With HSEsol, we obtain for SnTiPb2O6 in Amm2 a computed band gap of 3.40 eV.